amorphous HfO₂ film surface with an areal OH density of 6.7/nm², tetrakis(dimethylamido)hafnium adsorbed on a full inhibitor layer of pyrrole (bound by pyrrole + OH* → C4H4N* + H2O; 3.3 per nm²), less one molecule per cell,, A = 1.19 nm², P = 10 Pa / transition-state theory on ωB97M-V//r2SCAN+rVV10 (remark: not checked against measurements; one patch of a glass that a learned potential made; with estimated vibrations) / common logarithm of the fraction of sites occupied by the intact molecule at equilibrium at 250 °C, disregarding reactions -2.9
diamond (C), Mo at a substitutional site, charge state +1, 1 unpaired electron, free-carrier scattering neglected, defect concentration 1 × 10²⁰ cm⁻³ / r2SCAN + T-matrix and Boltzmann transport (remark: this method missed its lab check on dopants that give free carriers; leaves out scattering by the defect's spin or reorientation; rough, as its electronic state depends on the k-points) / mode-averaged phonon-defect scattering rate at ν = 4 THz 720 ns⁻¹ / mode-averaged phonon-defect scattering rate at ν = 6 THz 420 ns⁻¹ / mode-averaged phonon-defect scattering rate at ν = 8 THz 63 ns⁻¹ / mode-averaged phonon-defect scattering rate at ν = 12 THz 150 ns⁻¹ / mode-averaged phonon-defect scattering rate at ν = 16 THz 210 ns⁻¹ / mode-averaged phonon-defect scattering rate at ν = 24 THz 140 ns⁻¹
substitutional W on the Cu site in amorphous Cu₅₀Ta₅₀, averaged over the different sites / PBEsol on r2SCAN geometries (remark: not checked against measurements; a learned potential made the glass; only 1 site gave a value; sites were chosen for an easy hop of the host's atom) / energy gained on bringing a Cu vacancy from far away to a neighbouring site -0.11 eV / barrier to jump into a neighbouring Cu vacancy 1.13 eV
solid Ga(acac)(Me)2, molecular crystal, space group P-1, 2 formula units per primitive cell, hypothetical packing copied from the In analogue / rev-vdW-DF2 (remark: this method missed its lab check on differences between like compounds) / zero-point contribution to ΔH_sub -4.6 kJ/mol
Al(C₂H₅)₃F* + TaF₄* → Al(C₂H₅)₂F* + Ta(C₂H₅)F₄* on Al₃Ta(110) (Al termination) / r2SCAN+rVV10//rev-vdW-DF2 (remark: the same calculation in rev-vdW-DF2 missed its lab check; the saddle is only one stage's, and another may be higher; DFT didn't follow the whole path) / E_TS − E_IS, with the reactants adsorbed separately as the initial state 0.53 eV
α-cristobalite SiO2(101) with 4.9 single silanols per nm², band of the antisymmetric deformation of CH3 bonded to O (6 modes per cell) at the reacting site after the step O-H* + Hf(OMe)4 → O-Hf(OMe)3* + MeOH, 1.6 nm² cell / rev-vdW-DF2 (remark: not checked against measurements; the product may have lower forms) / IR intensity per cell from the dynamic dipole normal to the surface 8.5 km/mol
gaseous CF3C≡CH, name: 3,3,3-trifluoropropyne / ωB97X-D3(BJ) / ZPE correction 0.921 eV / harmonic wavenumber of the lowest-frequency vibration 185 cm-1 / maximum harmonic vibrational wavenumber 3477 cm-1
non-crystalline InGaZnO₄ formed by cooling at 270 kelvin per picosecond, Zn atom (bonded to 5 O; 3.30 Å from the defect) at an O vacancy holding one H (charge -1; as H on metal; the missing O was bonded to 1 In, 1 Ga and 2 Zn; nearest metals Ga at 1.9 Å, Zn at 2.1 Å, In at 2.3 Å, Ga at 2.4 Å and Zn at 2.5 Å) / HSE06 on r2SCAN geometries (remark: such values missed their lab check; a learned potential made the glass; metals trap two of the electrons, and in HSE06 such forms are almost never as stable as charge +1) / electric quadrupole interaction constant C_Q(⁶⁷Zn) 25.5 MHz
SiH₃(ads) on Mo(321) / rev-vdW-DF2 / d_min(Si–Mo), adsorbate Si to surface Mo 2.53 Å / d_min(H–Mo), adsorbate H to surface Mo 1.86 Å / longest Si–H bond in the adsorbed species 1.70 Å
amorphous Al2O3 with 7.2 OH per nm², reaction O-H* + HfCp2Me2 → O-Hf(C5H5)2Me* + CH4 (HfCp2Me2 = bis(cyclopentadienyl)dimethylhafnium), 1.11 nm² cell / optB88-vdW//r2SCAN+rVV10 (remark: r2SCAN+rVV10 missed its lab check on barriers; one patch of a glass that a learned potential made; the slab has a lower form) / apparent barrier (transition state vs. separated reactants) -0.86 eV
a-Ga-Zn-O (cation ratio Ga:Zn = 1:1), O vacancy holding one H (charge 0; as H on metal; the missing O was bonded to 1 Ga and 3 Zn; nearest metals Zn at 1.7 Å, Zn at 2.0 Å, Ga at 2.2 Å, Zn at 2.3 Å and Ga at 3.3 Å) / HSE06 on r2SCAN geometries (remark: not checked against measurements; a learned potential made the glass; this form is never the stable one in HSE06) / square root of the second central moment of the full EPR spectrum due to In, Ga and H hyperfine interactions 84.2 mT / residual In, Ga and H hyperfine-induced ESR width without the dominant nucleus (SD of the full spectrum about its centre) 0.7 mT / spin participation number divided by the number of atoms in the cell (N ≈ 160) 0.035
amorphous In-Ga-Zn-O (In:Ga:Zn = 1:3:6), Zn atom (bonded to 4 O at 1.92 to 2.05 Å), defect-free, melt-quenched sample 2 / LAK on r2SCAN geometries (remark: such values missed their lab check; a learned potential made the glass) / electric quadrupole interaction constant C_Q(⁶⁷Zn) 17.3 MHz
dissociative electron capture by gaseous MoOS₂ to give MoOS + S⁻ / B2GP-PLYP-D3(BJ)//ωB97X-D3(BJ) (remark: not checked against measurements) / 0 K thermochemical limit for the reaction 2.57 eV
CNH adsorbed on Si-terminated C54-TiSi2(111) / rev-vdW-DF2 (remark: the surface itself rearranges) / net charge of the adsorbed species by Bader analysis -2.38 e / work function change upon adsorption at one adsorbate per 1.36 nm² -0.30 eV / top harmonic vibrational frequency of the adsorbed species 3352 cm-1
[CeF₅(H₂O)₂]⁻(aq), singlet complex with a pentagonal-bipyramidal structure / ωB97M-V/SMD//B3LYP-D4 with no outer waters / min. Ce-F Wiberg bond order (WBO) 0.77 / maximum Ce–F bond order (Wiberg) 0.83 / WBI(Ce–OH₂) 0.28
aqueous Y-O scission with HF₂⁻ as the etching species (Y(OH)F(H₂O)-OY(OH)₂(H₂O) cluster for Y₂O₃), pathway with the entering group first bound to the metal, at 1 M etchant with 3 more explicit waters / ωB97M-V/C-PCM//B3LYP-D4 (remark: this method missed its lab check; the change with temperature is unreliable; rough, as its top isn't a saddle; the metal has fewer neighbors than in many solids, so may react far more easily than its film; the metal may hold too few waters; ωB97M-V's barriers on metals are below measured ones; forms with a further bridge, which can be much lower, were left out) / log10 k (Eyring, per bond, k in s⁻¹, 80 °C, 1 M etchant) 2.3